First-principles data

With r2SCAN molecular dynamics, we obtain for one impact of a neutral 15 eV He atom on W(100) without adsorbates (incidence along the surface normal, impact parameter 0.55 Å with respect to first-layer W and 1.49 Å with respect to W at 1.5 Å depth, surface temperature 0 K, depth counted downward from the top host atom) (remark: one trajectory, not a mean) a potential energy change at 14.3 fs of 1.87 eV, a potential energy change at 17 fs of 1.09 eV, a potential energy change at 22 fs of 0.34 eV, a potential energy change at 27 fs of 0.21 eV, a potential energy change at 29.5 fs of 0.20 eV and a potential energy change at 34.5 fs of 0.22 eV.

Calculations on one impact of a neutral 35 eV Ar atom on Cl/Si(100)-(2×1) (two Cl per dimer, one on each atom) (incident along the normal, on a line that passes 1.91 Å from Si 1.2 Å below the top and 0.14 Å from Si 2.5 Å below the top, slab at 0 K, depths below the host's highest atom, negative above it) with r2SCAN molecular dynamics (remark: one trajectory, not a mean) yield a potential energy change at 1 fs of -0.03 eV, a potential energy change at 6 fs of 0.05 eV, a potential energy change at 11 fs of 0.42 eV, a potential energy change at 16.1 fs of 1.16 eV, a potential energy change at 21.2 fs of 1.61 eV and a potential energy change at 26.3 fs of 1.25 eV.

With r2SCAN molecular dynamics, we obtain for one impact of a neutral 25 eV Ar atom on chlorinated monoclinic HfO2(-111), with 2.3 terminal Cl and 6.9 bridging Cl per nm² (normal impact, in-plane distance from the aim point 0.48 Å for Cl (height 1.1 Å) and 1.72 Å for Hf (depth 0.6 Å), sample at 0 K, depths referenced to the topmost host atom, negative outward) (remark: one trajectory, not a mean) a potential energy change at 50 fs of 7.50 eV, a potential energy change at 92.8 fs of 16.65 eV, a potential energy change at 175.4 fs of 12.82 eV, a potential energy change at 250.4 fs of 11.28 eV, a potential energy change at 303.7 fs of 9.50 eV and a potential energy change at 348.7 fs of 8.03 eV.

Calculations on one impact of a neutral 5 eV Ar atom on graphite (0001) (target at 0 K, bombarded at 60° to the normal, line of incidence 1.79 and 1.37 Å from two C atoms in the top surface plane, depth zero at the highest host atom, negative on the vacuum side) with r2SCAN molecular dynamics (remark: the total energy wasn't well conserved; one trajectory, not a mean) yield a potential energy change at 72.8 fs of 0.97 eV, a potential energy change at 88.4 fs of 0.89 eV, a potential energy change at 119.6 fs of 0.66 eV, a potential energy change at 135.2 fs of 0.60 eV, a potential energy change at 150.7 fs of 0.64 eV and a potential energy change at 181.9 fs of 0.27 eV.

With r2SCAN molecular dynamics, we obtain for the recoil ejection of SiH from the surface of α-cristobalite SiO2(101) with 4.9 Si-H per nm² (one run with SiH recoiling as a unit at an initial 23.13 eV along the outward normal, bound to the surface by 3 Si–O bonds, its Si starting 1.35 Å below the uppermost atom, 1.63 nm² supercell at 0 K) a potential energy change at 4.42 fs of 3.00 eV, a potential energy change at 9.01 fs of 8.10 eV, a potential energy change at 14.61 fs of 12.49 eV, a potential energy change at 21.82 fs of 14.83 eV, a potential energy change at 30.76 fs of 15.72 eV and a potential energy change at 42.21 fs of 16.99 eV.

With r2SCAN molecular dynamics, we obtain for one impact of a neutral 6.8 eV Xe atom on Pt(111) without adsorbates (target at 0 K, bombarded at 45° to the normal, line of incidence 0.92 and 1.05 Å from two Pt atoms in the top surface plane, depth zero at the highest host atom, negative on the vacuum side) (remark: one trajectory, not a mean) a potential energy change at 123.1 fs of 3.30 eV, a potential energy change at 140.4 fs of 1.72 eV, a potential energy change at 199.7 fs of 1.79 eV, a potential energy change at 228.5 fs of 2.10 eV, a potential energy change at 257.2 fs of 1.83 eV and a potential energy change at 315.1 fs of 1.48 eV.